First-principles data

| Compound | Theory | Mean electron effective mass [m_e] |
|---|---|---|
| beta-ZrNCl | r2SCAN+D3(BJ) | 0.81 |